First-principles data

| formula | space group | system | method | remark | result |
|---|---|---|---|---|---|
| MnAl₃₀GeO₄₈ | P1 | - | DFT (r2SCAN) | - | calculated bandgap 2.85 eV |
| LiAg₅Br₆ | P3m1 | spin-restricted | r2SCAN+D4 | - | calculated smallest valence-to-conduction band separation at the same k-point 1.73 eV |
| Ga2VO4(AsO4) | Amm2 | - | hybrid DFT (HSE06) | - | calculated bandgap 4.49 eV |
| Se6S | C2 | - | G0W0 with spin-orbit coupling | - | calculated bandgap 2.21 eV |
| Ti25Mo5N29 | P4/m | neutral N vacancy, N-rich | DFT (r2SCAN) | - | defect formation enthalpy ΔHf 0.86 eV |
| Mg₂ThS₄ | Pnma | - | DFT (r2SCAN) | - | heat of formation -1.88 eV/atom |
| Mg₃Hg₂Be₅F₂₀ | Fddd | - | DFT (r2SCAN) | - | bulk modulus B 93 GPa |
| CuTcO₄ (112̄2) | P3₁21 | - | r2SCAN+U+rVV10 | perhaps lowered by a distortion | surface energy 0.39 J m⁻² |
| TaWSi4 | P4/mmm | interstitial H | DFT (r2SCAN) | - | binding energy of an extra hydrogen atom to the host lattice -0.73 eV; relaxation volume Ω_rel of an interstitial hydrogen atom 2.9 Å3; change in total magnetic moment of the cell on adding one H atom 0.00 Bohr magnetons |
| Zn5Ga16Ge3As24 | P2 | - | DFT (r2SCAN) | - | heat of formation -0.36 eV/atom |
| copper peroxide (CuO₂) | Pbca | - | r2SCAN+U | - | bulk modulus B 114 GPa |
| Ba₅Sb₄Te₃ | I4/mmm | - | r2SCAN+rVV10 | - | heat of formation -1.31 eV/atom |
| ScTi₂N₃ | Immm | - | DFT (r2SCAN) | - | total magnetic moment per atom 0.00 μB/atom |
| Y₂BiScS₆ | Ibca | - | DFT (r2SCAN) | - | total magnetic moment per atom 0.00 μB/atom |
| TiMo₂Sb (001) | P4/nmm | - | DFT (r2SCAN) | - | electron work function 4.34 eV |
| Na₂LiSb (110) | F4̄3m | - | r2SCAN+rVV10 | perhaps lowered by a distortion | surface energy 0.48 J m⁻² |
| CsSr₅N₁₀ | Cmmm | - | r2SCAN+rVV10 | - | crystal density 4.08 g/cm³; formation energy with respect to competing phases 40 meV atom⁻¹; cohesion energy 4.30 eV/atom; D(EF) 0.15 per eV per atom |
| GdIn3Ga8F36 | P3 | - | hybrid DFT (HSE06) | - | calculated bandgap 7.22 eV |
| Cu2Hg2Be3SiTe8 | C2 | - | DFT (r2SCAN) | - | heat of formation -0.21 eV/atom |
| Li₂Ti₃Si₃C | P6₃/mcm | - | DFT (r2SCAN) | - | volume 13.2 Å3/atom |
| tin dichloride difluoride (SnCl₂F₂) | I4₁/a | - | DFT (r2SCAN) | - | crystal density 3.00 g/cm³; formation energy with respect to competing phases 24 meV atom⁻¹; cohesion energy 3.42 eV/atom |
| Al₈CON₆ | Pmn2₁ | - | DFT (r2SCAN) | - | bulk modulus B 198 GPa |
| K₅DyO₄ | Pmmn | - | hybrid DFT (HSE06) | 4f moments left out | total magnetic moment per atom 0.00 μB/atom |
| Sr2Si3O8 | P21/c | (100) surface | DFT (r2SCAN) | - | surface energy 0.67 J m⁻² |
| Be₂SnGeP₄ | I4̄ | - | DFT (r2SCAN) | - | crystal density 3.70 g/cm³; formation energy with respect to competing phases 15 meV atom⁻¹; cohesion energy 3.84 eV/atom |
| MnHfW₃O₁₂ (0001) | R3̄ | slab: large | the study of adsorption in HSE06+D4 (starting from r2SCAN's structures) | - | energy of adsorption of OH from the D4-corrected HSE06 hybrid functional 0.58 eV |
| AgGeTeO6 | C2 | - | DFT (r2SCAN) | - | modulus of elasticity in shear 47 GPa; Young's modulus E 125 GPa |
| CsPd₃GeSi | P6̄m2 | - | DFT (r2SCAN) | - | modulus of elasticity in shear 26 GPa; Young's modulus E 71 GPa |
| ThHfC₂ | R3̄m | - | DFT (r2SCAN) | - | total magnetic moment per atom 0.00 μB/atom |
| GaSbO4 | P2/c | - | DFT (r2SCAN) | - | heat of formation -1.78 eV/atom |
| Re2N | P63/mmc | - | DFT (r2SCAN) | - | volume 11.4 Å3/atom |
| K₃TeF | Pm3̄m | - | DFT (r2SCAN) | - | modulus of elasticity in shear 16 GPa; Young's modulus E 38 GPa |